With DFT-r2SCAN, we obtain for Mg3YTe4 in Cmmm (+2% biaxial strain in the (001) plane) a reflectance (589 nm) of 19.33 %, a refractive index at a wavelength of 589 nm of 2.551, an optical constant k at λ = 589 nm of 0.202, a refractive index at a wavelength of 193 nm of 1.374 and an optical constant k at λ = 193 nm of 2.344.

With BEEF-vdW, we obtain for tetragonal CoW4Nb5 in P4/mmm a reflectance (589 nm) of 60.76 %, a refractive index at a wavelength of 589 nm of 3.070, an optical constant k at λ = 589 nm of 3.838, a refractive index at a wavelength of 193 nm of 0.965 and an optical constant k at λ = 193 nm of 3.006.

Calculations on tetragonal CrAs (chromium arsenide) in I4_1md with DFT-r2SCAN yield a reflectance (589 nm) of 43.16 %, a refractive index at a wavelength of 589 nm of 3.364, a refractive index at a wavelength of 193 nm of 1.120 and an optical constant k at λ = 193 nm of 2.149.

Calculations on orthorhombic MoVTi2S8 in Pmm2 with rev-vdW-DF2 yield a reflectance (589 nm) of 38.13 %, a refractive index at a wavelength of 589 nm of 3.763, a refractive index at a wavelength of 193 nm of 1.251 and an optical constant k at λ = 193 nm of 1.870.

Calculations on tetragonal AgMnSc2C in P4/mmm with MVS yield a reflectance (589 nm) of 39.23 %, a refractive index at a wavelength of 589 nm of 2.513, an optical constant k at λ = 589 nm of 2.050, a refractive index at a wavelength of 193 nm of 1.587 and an optical constant k at λ = 193 nm of 1.789.

Calculations on orthorhombic PbSiCSn in Pmm2 with DFT-PBEsol yield a reflectance (589 nm) of 62.42 %, a refractive index at a wavelength of 589 nm of 3.466, an optical constant k at λ = 589 nm of 4.117, a refractive index at a wavelength of 193 nm of 1.209 and an optical constant k at λ = 193 nm of 1.954.

With r²SCAN+D3(BJ), we obtain for rhombohedral InSbSeTe2 in R3m (under an applied pressure of 8 GPa) a reflectance (589 nm) of 55.92 %, a refractive index at a wavelength of 589 nm of 4.513, an optical constant k at λ = 589 nm of 3.250, a refractive index at a wavelength of 193 nm of 1.428 and an optical constant k at λ = 193 nm of 1.828.

Calculations on Ag2HgSnS2Se2 in C2 with DFT (LDA) yield a reflectance (589 nm) of 27.92 %, a refractive index at a wavelength of 589 nm of 2.793, an optical constant k at λ = 589 nm of 1.055, a refractive index at a wavelength of 193 nm of 1.981 and an optical constant k at λ = 193 nm of 1.810.